Formula, System, Functional, Remark, Isotropic component of the tin-119 hyperfine tensor [MHz], Axial component b of the tin-119 hyperfine tensor (A∥ = A_iso + 2b) [MHz]
tetragonal rutile SnO₂, "Tc dopant on a Sn site, charge 0, spin 3/2, about D2h symmetry, nucleus: Sn with 6 O at 2.06 to 2.07 Å, 3.71 Å from the atom with the most spin, mean of 4 alike, the lower in isotropic coupling's size of 2 such", hybrid DFT (HSE06), the isotropic part lacks core polarization, -28.7, -1.70